When the reaction Ti(C6H6)2* → Ti(cyclo[CCHCHCHCHCH])(C6H6)* + H* on Si-terminated C54-TiSi2(111) precovered with 5.5 I per nm² (1.82 nm² cell) is calculated with harmonic transition-state theory on optB88-vdW//rev-vdW-DF2 (remark: the same calculation in rev-vdW-DF2 missed its lab check on clean surfaces' barriers; the barrier may be too low, as DFT didn't follow the whole path; any barrier to entering the layer is left out; may be too fast, as any rise to the separated fragments isn't counted), the decadic logarithm of the reactive sticking coefficient at 300 °C in the absence of blocking by the layer is -1.3.